DFT results

1. monoclinic HfO2 [P21/c], Al on Hf's site next to interstitial H, charge 0, C1 symmetry, local vibrational mode: the highest of 2, mainly a stretch of O-H: r2SCAN meta-GGA fraction of the mode's kinetic energy localized on the defect's H atom 0.94, normalized kinetic energy distribution (KED) weight in the mode for a neighboring O atom 0.97 Å away from the defect's H 0.06
2. CH2CNCH surface species on a RuAl(100) slab with aluminum termination: rev-vdW-DF2 (remark: this method missed its lab check) ΔE_form with CH4, NH3 and H2 gases as the energy reference 4.22 eV
3. the gas-phase silylation RhCl(PF3)2 + SiH2Cl2 → Rh(SiHCl2)(PF3)2 + HCl: r2SCAN-D4//ωB97X-D3(BJ) (remark: not checked against measurements) enthalpy of the singlet transition state for step 2 of 2 relative to the separated reactants at 298 K -22.6 kJ/mol
4. the reaction Ir(MeCp)(cod)* → Ir(cyclo[CCH2CH2CHCHCH2CH2CH])(MeCp)* + H* on Ir(211), cod: 1,5-cyclooctadiene: rev-vdW-DF2 (remark: this method missed its lab check) activation energy from the adsorbed reactant 0.33 eV, transition-state energy referenced to the vapour-phase reactant -4.04 eV
5. Si(111):H with one H per top Si, etch step (*Si)3SiF + HF(g) + H2O(g) → (*Si)2SiF2 + *SiH + H2O(g) (HF breaking the Si-Si back bond, with H2O as the proton's relay), 1.15 nm² surface cell: HSE06-D3(BJ)//r2SCAN+rVV10 (remark: not checked against measurements; other bonds change too) net reaction energy including product desorption, relative to the separated reactants -0.41 eV, energy of reaction from the isolated reactants to the adsorbed products, without desorption -0.61 eV, desorption energy of the product molecule 0.20 eV
6. product complex for the gas-phase ligand-exchange reaction ReF6 + Al(CH3)3 → Re(CH3)F5 + Al(CH3)2F, spin doublet: ωB97X-D3(BJ) Al–F separation for the bond created by the reaction 1.84 Å, Mayer bond order (MBO) of the Al–F bond created during the reaction 0.55
7. P-doped 4H-SiC (P6₃mc, 1.56% of Si sites substituted, 7.6×10²⁰ cm⁻³), r2SCAN cell dimensions of the dopant-free crystal, periodic neutral dopants, k site 4-fold coordinated by C, local point group 3m, spin-orbit effects excluded: HSE06 on r2SCAN geometries (remark: not checked against measurements; another form is close in energy, and other methods may prefer it) Fermi energy measured from the bottom of the conduction band in the dopant-free host with as many added electrons and a uniform neutralizing background 0.291 eV
8. clean (111) surface of aluminum, Cl atom (bonded to Hf, and to Al of the surface; one of 2 alike) of intact adsorbed HfCl4, surface coverage 0.91 nm⁻²: RPBE ΔSCF on r2SCAN+rVV10 geometries (remark: not checked against measurements) Cl 2p3/2 binding energy shift relative to Cl bonded to Hf in gas-phase HfCl4 (work function of the adsorbate-free surface added) -3.04 eV
9. As2Se3 [C2/m], interstitial Ti: DD-RSH-CAM (remark: the guest may have taken a host atom's site; this charge state isn't settled) nearest-neighbor Ti-Se distance (charge state +4) 2.50 Å, nearest-neighbor Ti-Se distance (charge state +3) 2.62 Å, nearest-neighbor Ti-As distance (charge state +2) 2.54 Å
10. the aqueous cleavage of the Si-N bond of Si(NH2)3-NH2 (a cluster model of silicon nitride) by NH2O⁻, 3 further explicit waters, etchant at 1 mol/L, associative path: r2SCAN-D4/SMD//B3LYP-D4 (remark: this method missed its lab check) relative Gibbs energy of the pre-reactive complex (25 °C, separated reactants as zero) 16.7 kJ/mol, activation free energy from the separated reactants to the first transition state (Si–O bond formation) at 25 °C 50.4 kJ/mol, relative free energy ΔG of the adduct IM1 at 25 °C (separated reactants taken as zero) 34.4 kJ/mol, G(TS2) − G(separated reactants) for H transfer at 25 °C 30.5 kJ/mol, G_rel of intermediate 2 (adduct, 25 °C, reference: reactants at infinite separation) 16.1 kJ/mol, G(TS3, Si-N breaking) − ΣG(isolated reactants) at 25 °C 30.6 kJ/mol
11. a shorted capacitor of tetragonal (P4mm) PbTiO3 (001) between Ag(001) electrodes, 17 cation planes thick, ending in PbO, fcc Ag strained to fit the film, abrupt single-domain model, planes counted from the interface that the polarization points away from: r2SCAN+rVV10 (remark: not checked against measurements; the electrode is strained by up to 5.0%) cation ⟨q_Bader⟩ in cation layer 7 1.44 e, cation ⟨q_Bader⟩ in cation layer 8 2.31 e, cation ⟨q_Bader⟩ in cation layer 9 1.44 e, cation ⟨q_Bader⟩ in cation layer 10 2.31 e, cation ⟨q_Bader⟩ in cation layer 11 1.44 e, cation ⟨q_Bader⟩ in cation layer 12 2.31 e
12. glassy Ga2O3, Ga atom (neighbours O at 1.82, 1.83 and 1.93 Å; nearest metal Ga at 2.90 Å; 2.63 Å from the defect) with the most spin in its sphere at interstitial H (charge 0; as a hydroxyl; nearest metals Ga at 2.4 Å, Ga at 2.6 Å, Ga at 2.6 Å, Ga at 3.2 Å and Ga at 3.2 Å): HSE06 on r2SCAN geometries (remark: a learned potential made the glass; this form is never the stable one in HSE06) atomic s spin population ρ_s in the PAW sphere 0.129 electrons, on-site p spin magnetisation within the PAW radius 0.113 electrons, on-site d spin population (PAW sphere) 0.012 electrons
13. sinoite (Si2N2O), oxygen divacancy (v_O–v_O), q = +2: r2SCAN meta-GGA (remark: such values missed their lab check; the frozen core may make Si's shifts 10 to 20% too large) mean initial-state Si 2p binding energy shift of 2 atoms at 2.5 Å from the defect centre, relative to the pristine crystal 1.08 eV, mean initial-state Si 2p binding energy shift of 2 atoms at 3.3 Å from the defect centre, relative to the pristine crystal 1.85 eV
14. the aqueous cleavage of the Si-N bond of Si(NH2)(OH)2-NH2 (a cluster model of silicon nitride) by HF with H3O⁺, 3 further explicit waters, etchant at 1 mol/L, its parts already together, associative path: PBE0-D3(BJ)/SMD//B3LYP-D4 (remark: this method missed its lab check; ωB97M-V's Si-N barriers are far below those from measured etch rates) largest free energy barrier at 25 °C measured from the reactants or any preceding minimum 48.4 kJ/mol, log10 of the Eyring rate constant per bond (s⁻¹) at 25 °C and 1 M preassociated etchant 4.3
15. wurtzite ZnO [P63mc], Ga on Zn's site next to Sn on Zn's site, charge +1: r2SCAN meta-GGA net atomic charge from Bader analysis for one O atom 1.4 Å from the center of the defect -1.30 e, net atomic charge from Bader analysis for one O atom 2.3 Å from the center of the defect -1.28 e, net atomic charge from Bader analysis for one O atom 2.4 Å from the center of the defect -1.29 e, net atomic charge from Bader analysis for one O atom 2.5 Å from the center of the defect -1.29 e, mean Bader charge per atom for 2 Zn atoms lying 2.9 Å from the defect center 1.27 e, mean Bader charge per atom for 3 O atoms lying 3.4 Å from the defect center -1.28 e
16. rutile SnO2 [P42/mnm, No. 136], Na in an interstitial position (Na_i), Δμ_i = 0 for all elements, relative to the elemental phases: HSE06 hybrid DFT (remark: a lower state may be missing; not checked against measurements) defect formation energy at mid-gap -0.56 eV, most stable charge state with the Fermi level at midgap 1 e, formation energy in the +1 charge state with the Fermi level at the valence band maximum -1.99 eV
17. amorphous 1:4:1 indium-gallium-zinc oxide, O atom (neighbours Ga at 1.86 Å (which has 3 O), Ga at 1.90 Å (5 O), Ga at 1.90 Å (4 O); 2.12 Å from the defect) at an O vacancy (charge +1; the missing O was bonded to 3 Ga; nearest metals Ga at 1.6 Å, Ga at 1.8 Å, Ga at 2.4 Å, Ga at 3.6 Å and Ga at 3.7 Å): HSE06 on r2SCAN geometries (remark: a learned potential made the glass; this form is never the stable one in HSE06) atomic s spin population ρ_s in the PAW sphere 0.008 electrons, on-site p spin magnetisation within the PAW radius 0.052 electrons
18. SiCl2 on unpassivated, bare Ru(0001), coverage 0.99 per nm², reacted: split into SiCl (on Ru) and Cl (on Ru), 1 Si-Cl bond opened: rev-vdW-DF2 (remark: the same calculation in r2SCAN+rVV10 missed its lab check; other products may be lower) energy change on reactive adsorption of the gas-phase molecule (negative if exothermic) -4.15 eV
19. SiH2(NEt2)2 adsorbed on α-quartz SiO2(0001) with 9.7 geminal silanols per nm², coverage 0.70 × 10¹⁴ cm⁻², molecular state: r2SCAN+rVV10 shortest H···N hydrogen-bond distance (surface O-H donor) 1.59 Å, largest Si-N bond length change, adsorbed minus free molecule 0.055 Å, largest C-N bond length change, adsorbed minus free molecule 0.023 Å
20. stack of α-In2Se3 (fourfold side down), α-In2Se3 (fourfold side up) and α-In2Se3 (fourfold side down) (bottom to top) in AbBcA BcAaB AbBcA stacking, stacking sequence read from the bottom up, capital letters denote anions: optB86b-vdW (remark: not checked against measurements) Δz between the facing atomic planes of layers 1 and 2 (bottom layer = 1) 2.851 Å, Δz between the facing atomic planes of layers 2 and 3 (bottom layer = 1) 3.086 Å
21. amorphous 1:3:2 indium-gallium-zinc oxide, O atom (bonded to 2 Ga and 2 Zn at 1.90 to 2.14 Å), no defects, quench #1: LAK on r2SCAN geometries (remark: such values missed their lab check; a learned potential made the glass) nuclear quadrupole coupling constant C_Q of ¹⁷O -2.89 MHz
22. one In atom on free-standing graphene with a single C vacancy, at 6% biaxial tension: HSE06+rVV10 on r2SCAN+rVV10 geometries (remark: the same calculation in r2SCAN+rVV10 missed its lab check) E_b at the lowest-energy site, relative to the free atom (positive = bound) 4.27 eV, energy at the penetration transition state, referenced to the free atom -4.05 eV
23. 3C-SiC, In-on-C substitution (In_C): HSE06 hybrid DFT (remark: not checked against measurements) free-to-bound emission linewidth at 300 K (hole capture in charge state -1) 0.39 eV
24. amorphous InGaZnO4 with a low mass density of 5.24 g cm⁻³, In atom (bonded to 6 O at 2.06 to 2.49 Å), no defects, quench #4: LAK on r2SCAN geometries (remark: such values missed their lab check, which had only other elements; a learned potential made the glass) ¹¹⁵In NMR quadrupolar coupling parameter C_Q 218 MHz